Simulation summary

a regular Si-O bond near the interface of SiO2 on Si0.5Ge0.5(001) strained to Si (0.6 Å into the Si0.5Ge0.5 from interface 1, total charge 0, reaction: Si-O + H2 → Si-H + H-O) was studied in r2SCAN+rVV10 (remark: one path at one site in one model; the reactants have a lower arrangement; not checked against measurements), where its forward activation energy equals 2.33 eV and its ΔE_rxn equals 1.66 eV.

Within hybrid DFT (HSE06), O-vacancy defect near the interface of an amorphous HfO2 film on amorphous InGaZn4O7 (layer: amorphous InGaZn4O7, distance from interface 2: 2.9 Å, bonded atoms: 1 Ga + 3 Zn, Fermi level: VBM of a-InGaZn4O7, reference: O2 molecules) (remark: one site in one model; a lower structure may be missing; not checked against measurements) is found to have a formation energy of the defect with charge q = +2 of -2.33 eV.

the fourth transition state in the aqueous cleavage of the Si-N bond of SiF3-N(SiH3)2 (a cluster model of silicon nitride) by water (helped by H3PO4) (3 further explicit waters, etchant at 1 mol/L, associative path; at this point: Si-N breaks) was studied in ωB97M-V/SMD//B3LYP-D4, where its Wiberg bond index (WBI) for the Si-N bond to the departing group equals 0.25, its IAO charge on the central Si atom equals 2.03 e and its IAO partial charge of the leaving nitrogen atom equals -1.12 e.

Within ωB97M-V//ωB97X-D3(BJ), the gas-phase dissociation ZnEt(SMe)⁻ → ZnEt + SMe⁻ (remark: not checked against measurements) is found to have an energy change on dissociation at 0 K of 1.54 eV.

a wurtzite AlN(0001) capacitor with short-circuited Mo(110) electrodes (8 cation planes thick, bcc Mo strained to fit the film, abrupt single-domain model, planes counted from the interface that the polarization points away from) was studied in r2SCAN+rVV10 (remark: not checked against measurements), where its out-of-plane polar offset Δz(cation–anion) at cation plane 7 equals 0.60 Å and its out-of-plane polar offset Δz(cation–anion) at cation plane 8 equals 0.64 Å.

Within HSE06-D3(BJ)//r2SCAN+rVV10, the etch reaction SnF4(s) + H2(g) → SnHF3(g) + HF(g) of bulk SnF4 in I4/mmm (remark: only r2SCAN+rVV10 has a lab check's verdict) is found to have an overall reaction energy, normalised to the number of atoms removed of 1.68 eV.

One CO2 molecule in non-crystalline SiOCN with 11 atom % H (represented by Si40O40N18C10H14) (most favorable site in one cell, center to nearest glass atom 2.89 Å before insertion, shortest contact after insertion 2.57 Å for O–H, no thermal motion) was studied in r2SCAN+rVV10 (remark: the glass is a bond-switching model; for the intact gas, which may also react with the glass), where its rigid-host harmonic frequency ω of guest mode 7 (in descending order of frequency) equals 70 cm-1, its rigid-host harmonic frequency ω of guest mode 8 (in descending order of frequency) equals 60 cm-1 and its rigid-host harmonic frequency ω of guest mode 9 (in descending order of frequency) equals 50 cm-1.

Within HISS, interstitial F in amorphous In-Zn oxide (In:Zn = 1:1) (at a site where it rests at charge -1 as a fluoride ion, with F bonded to In at 2.10 Å, Zn at 2.44 Å, In at 2.45 Å, Fermi level at the conduction band minimum, against ½F2) (remark: a learned potential made the glass; not checked against measurements; one site in one model) is found to have a formation energy at charge -1 of -3.68 eV.

Within r2SCAN+rVV10, the reaction [C2H3O2]* + Ru(tmm)(CO)3 → [C2H3O2]Ru(tmm)(CO)2* + CO (Ru(tmm)(CO)3 = tricarbonyl(trimethylenemethane)ruthenium) at a full inhibitor layer of acetic acid (bound by AcOH + NH2* → C2H3O2* + NH3; 4.3 per nm²) on a-Si3N4 slab terminated by NH2 (4.3 nm⁻²) and NH (4.3 nm⁻²) (simulation cell cross-section 1.16 nm²) (remark: an unconfirmed saddle; one patch of a glass that a learned potential made; the slab has a lower form) is found to have a Bader charge of the reacting O atom at the transition state of -1.23 e, a Bader charge of the reacting Ru atom at the transition state of 0.89 e and a Bader charge of the reacting C atom at the transition state of 1.15 e.

An O atom (bonded to 3 In and 1 Zn; 3.56 Å from the defect) at interstitial H (charge -1; as a hydroxyl; nearest metals In at 2.6 Å, Zn at 2.7 Å, In at 2.7 Å, In at 2.7 Å and Zn at 2.8 Å) in amorphous In-Zn oxide (In:Zn = 2:1) was studied in DFT (r2SCAN) (remark: not checked against measurements; a learned potential made the glass; it may ionize in a larger cell; metals trap two of the electrons, and in HSE06 such forms are almost never as stable as charge +1; without the cell's charged background, about 0.2 eV higher per unit of positive charge; with the core hole its sign may differ), where its initial-state contribution to the O 1s binding energy shift from the average over O atoms in the defect-free film equals -0.27 eV and its O 1s BE shift (initial state only, same atom, defective minus pristine) equals -0.05 eV.

N on O's site in amorphous In-Ga-Zn oxide (In:Ga:Zn = 2:1:1) (at an O site originally bonded to Zn at 1.91 Å, Zn at 1.95 Å, In at 2.18 Å, In at 2.28 Å) was studied in HSE06 (relaxed in HSE06) (remark: a learned potential made the glass; not checked against measurements, and a related check on crystals missed; one site in one model), where its energy of reaction of ½N2 with the oxygen vacancy of charge 0 to give a filled site of charge -1 (Fermi level at the bottom of the conduction band, negative if energetically favourable) equals 0.19 eV and its energy of reaction of ½N2 with the oxygen vacancy of charge +2 to give a filled site of charge -1 (Fermi level at the bottom of the conduction band, negative if energetically favourable) equals 0.34 eV.

An O atom (bonded to 1 In and 2 Ga; 3.97 Å from the defect) (the lower in coupling of 2 such) at interstitial H (charge +1; as a hydroxyl; nearest metals Zn at 2.3 Å, Zn at 2.4 Å, In at 2.5 Å, Ga at 2.7 Å and Ga at 3.4 Å) in a-InGaZnO4 (low density, 5.53 g/cc) was studied in LAK on r2SCAN geometries (remark: such values missed their lab check; a learned potential made the glass), where its C_Q (e²qQ/h) of ¹⁷O equals 5.10 MHz.

The added Ir atom (originally bonded to 3 Ir) carrying 1 HCOO on (111) surface of iridium with one adatom (1.59 nm^2 surface supercell) was studied in r2SCAN+rVV10, where its net Bader charge on the Ir atom equals 0.24 e, its total Bader charge on the ligands equals -0.56 e, its outward relaxation of the Ir atom equals -0.13 Å, its shortest surface bond of the Ir atom equals 2.42 Å and its Nb(Ir–surface), remaining equals 3.

the aqueous-phase hydrolysis of the In-P linkage by water in the In(OH)2(H2O)-PH2 cluster representing InP (1 further explicit water, in pure water, hydrolysis) was studied in ωB97M-V/C-PCM//B3LYP-D4 (remark: this method missed its lab check; in ωB97M-V/SMD it lies below a neighboring minimum, so is no barrier from that side; includes the metal's uptake of water; the metal may hold too few waters), where its relative free energy of TS2 at 25 °C (In-P cleavage, separated reactants taken as zero) equals 43.5 kJ mol⁻¹.

Within r2SCAN+rVV10, the reaction SiMe2(NMe2)2 → SiMe2(NMe2)* + NMe2* (SiMe2(NMe2)2 = bis(dimethylamino)dimethylsilane) on Pt (111), bare (simulation cell cross-section 1.07 nm²) (remark: not checked against measurements; its electronic state is in doubt) is found to have a ΔE_rxn (separated reactants → adsorbed products, surface annealed) of -2.64 eV.

Within r2SCAN ΔSCF on r2SCAN+rVV10 geometries, an F atom (in F5Mo; bonded to Mo, and to Ti of the surface; F-Mo 2.21 Å, F-surface Ti 1.92 Å) of reacted MoF6 (split into F5MoO (with O from the slab, on Ti) and F (on Ti)) on OH-terminated anatase TiO2(001) (4.7 terminal OH nm⁻²) (coverage 0.78 × 10¹⁴ cm⁻²) (remark: its lab check passed, but had no case like this; the real surface's full reconstruction is left out; other products may be lower) is found to have a F 1s BE (vs. E_vac of the adsorbate-free surface, one-point calibration to experiment) of 690.80 eV.

The adsorbed product of the step O-InMe2* + O3 → O-InMe(OOOMe)* (earlier: InMe3 binds at O-H and loses Me as CH4) on (101)-oriented α-cristobalite SiO2 with a single-silanol surface concentration of 4.9 × 10¹⁴ cm⁻² (coverage 0.61 × 10¹⁴ cm⁻²) was studied in r2SCAN on r2SCAN+rVV10 geometries (remark: the product may have lower forms), where its adsorbate-induced vacuum level shift relative to the adsorbate-free surface equals -0.22 eV.

Cd on B's site in free-standing monolayer h-BN was studied in r2SCAN+rVV10 (remark: depends on the cell's size; a lower bound, as the guest's own compounds aren't counted; not checked against measurements), where its defect formation energy in the neutral charge state, B-rich limit, hcp Cd reference equals 8.45 eV and its defect formation energy in the neutral charge state, N-rich limit, hcp Cd reference equals 5.76 eV.

Cl interstitial migration in Al2Au in Fm-3m was studied in r2SCAN + harmonic transition-state theory (remark: not checked against measurements; the barrier differs much at the rougher settings that chose the path; most of the impurity would be trapped at vacancies, so a measured diffusivity would be lower; reaching this path from the most stable site may cost more), where its log₁₀[D(100 °C)/(m² s⁻¹)] equals -11.9, its log₁₀[D(400 °C)/(m² s⁻¹)] equals -10.0, its log₁₀[D(800 °C)/(m² s⁻¹)] equals -9.1, its Arrhenius activation energy Ea of diffusion at 400 °C equals 0.32 eV and its log₁₀[D₀/(m² s⁻¹)] at 400 °C equals -7.6.

An O atom (bonded to 2 Ga and 1 Zn; 2.68 Å from the defect) at interstitial H (charge +1; as a hydroxyl; nearest metals Zn at 2.4 Å, Zn at 2.4 Å, Zn at 2.5 Å, Ga at 2.6 Å and Ga at 2.7 Å) in amorphous oxide of Ga and Zn in the atomic ratio 1:1 was studied in LAK on r2SCAN geometries (remark: such values missed their lab check; a learned potential made the glass; includes a lasting rearrangement of the glass), where its C_Q (e²qQ/h) of ¹⁷O equals 4.33 MHz.

the dangling orbital on indium coordinated by two P and one O in the vicinity of the interface that HfO2 forms with the In-terminated (001) surface of InP (0.9 Å into the InP from interface 2, the lower cation-terminated (001) face of InP against HfO2, total charge 0, reaction: In• + H2 → In-H + H) was studied in LC-ωPBE + transition-state theory with a kT/h prefactor (remark: one path at one site in one model; the dangling bond's spin starts on another atom; the released atom ends up bonded, not free; not checked against measurements), where its log10(kf/s⁻¹) with zero-point energy correction at 125 °C equals -10.3, its log10(kf/s⁻¹) with zero-point energy correction at 400 °C equals -0.6, its log10(k_rev/s⁻¹) with zero-point energy correction at 125 °C equals 0.3 and its log10(k_rev/s⁻¹) with zero-point energy correction at 400 °C equals 5.7.

Within DFT (r2SCAN), Si on the Ta site in TaSi2 in P6222 is found to have an Ω_rel (supercell size: 162 sites) of 1.2 Å³ and a Bader charge of the Si antisite atom of -0.11 e.

A Ga atom (with a share of the trapped electrons; neighbours O at 1.84, 1.90 and 1.94 Å; nearest metal Ga at 2.55 Å; 4.61 Å from the defect) at an O vacancy holding one H (charge -1; as H on metal; the missing O was bonded to 3 Ga; nearest metals Ga at 2.1 Å, Ga at 2.2 Å, Ga at 2.3 Å, Ga at 3.1 Å and Ga at 3.7 Å) in amorphous oxide of In and Ga in the atomic ratio 1:5 was studied in LAK ΔSCF on r2SCAN geometries (remark: not checked against measurements; a learned potential made the glass; metals trap two of the electrons, and in HSE06 such forms are almost never as stable as charge +1; includes a lasting rearrangement of the glass; without the cell's charged background, about 0.2 eV higher per unit of positive charge), where its Ga 2p chemical shift in binding energy, referenced to the average of all Ga sites in the defect-free film equals -0.38 eV.

the surface reaction AlH(CH2CHCH2)_ads → AlH_ads + CH2CHCH2_ads at the Al/Ir-terminated (110) surface of IrAl was studied in rev-vdW-DF2, where its dTS(Al-C), breaking bond equals 2.92 Å, its imaginary frequency of the transition state (magnitude, rigid slab) equals 134 cm-1, its Bader charge on the adsorbate in the transition state (net) equals 0.54 e and its zero-point energy contribution to the forward activation barrier equals -0.04 eV.

Al at the Σ19 (116) symmetric tilt grain boundary about [1-10] in bcc Mo (one solute per 0.61 nm² of boundary area) was studied in DFT (r2SCAN) (remark: this method missed its lab check), where its E_seg at the most favorable segregation site, relative to a substitutional site in bulk Mo (negative if bound) equals -0.67 eV.

A Ga atom (with a share of the trapped electrons; neighbours O at 1.87, 1.92 and 2.12 Å; nearest metal In at 2.72 Å; 1.56 Å from the defect) at an O vacancy holding one H (charge -1; as H on metal; the missing O was bonded to 3 In and 1 Ga; nearest metals Ga at 1.6 Å, In at 2.2 Å, In at 2.4 Å, In at 2.5 Å and Ga at 3.4 Å) in a-In–Ga–Zn–O with cation ratio In:Ga:Zn = 2:1:2 was studied in HSE06 ΔSCF on r2SCAN geometries (remark: not checked against measurements; a learned potential made the glass; it may ionize in a larger cell; metals trap two of the electrons, and in HSE06 such forms are almost never as stable as charge +1; includes a lasting rearrangement of the glass; without the cell's charged background, about 0.2 eV higher per unit of positive charge), where its Ga 2p chemical shift in binding energy, referenced to the average of all Ga sites in the defect-free film equals -0.41 eV.

Within r2SCAN+rVV10//rev-vdW-DF2, H transfer from adsorbed H2O to the Mo/Si-terminated tetragonal MoSi2(110) surface to give OH* and H* (remark: not checked against measurements) is found to have a ΔEr (each adsorbed species calculated separately) of -0.34 eV.

As on Si's site next to interstitial O in 4H-SiC in P63mc (4H polytype, charge 0, spin 1/2, on the quasi-cubic site of Si, about C1 symmetry, nucleus: C with 4 Si at 1.88 to 1.90 Å, 3.6 Å from the atom with the most spin) was studied in hybrid DFT (HSE06) (remark: this charge is never the stable one; probably depends on the cell's size), where its A_iso(¹³C) equals 32.4 MHz, its dipolar ¹³C hyperfine coupling constant T (A∥ = a_iso + 2T) equals 0.27 MHz, its spin-up minus spin-down electron count in the atom's Voronoi cell equals 0.006 electrons and its l = 0 projected spin population in the atom's PAW sphere equals 0.004 electrons.

vapor-phase HfCl3(OAc) splitting into neutral HfCl3 and OAc fragments was studied in PBE0-D3(BJ)//ωB97X-D3(BJ) (remark: not checked against measurements), where its bond dissociation energy at 0 K equals 5.46 eV.

Within r2SCAN ΔSCF on r2SCAN+rVV10 geometries, a C atom (bonded to 2 C, and to 3 Ru of the surface; one of 2 alike) of intact adsorbed 3-hexyne on bare (0001)-oriented ruthenium surface (coverage 0.99 × 10¹⁴ cm⁻²) (remark: its lab check passed, but had no case like this) is found to have a C 1s core-level binding energy (CLBE, Fermi-level reference, aligned to one measured peak) of 284.01 eV.

a 2-atom Ti cluster on the bare MgO(100) surface (lowest-energy structure found, unreacted with the surface) was studied in rev-vdW-DF2 (remark: the same calculation in r2SCAN+rVV10 missed its lab check), where its cluster binding energy per atom vs. separated adatoms on the surface (positive = bound) equals 0.88 eV, its energy to remove one atom from the cluster as an isolated adatom equals 1.77 eV, its energy per atom relative to the bulk metal equals 2.72 eV and its binding energy per atom relative to free atoms (positive = bound) equals 2.66 eV.

An In atom (bonded to 5 O and 1 H; to 5 O without the defect; 2.17 Å from the defect) at an O vacancy holding two H (charge 0; as two H on metals; the missing O was bonded to 2 In, 1 Ga and 1 Zn; nearest metals In at 1.8 Å, Ga at 2.1 Å, Zn at 2.4 Å, In at 2.4 Å and In at 3.4 Å) in a-In–Ga–Zn–O with cation ratio In:Ga:Zn = 2:3:1 was studied in DFT (r2SCAN) (remark: not checked against measurements; a learned potential made the glass; with the core hole its sign may differ), where its initial-state contribution to the In 1s binding energy shift from the average over In atoms in the defect-free film equals 0.19 eV and its In 1s BE shift (initial state only, same atom, defective minus pristine) equals 0.22 eV.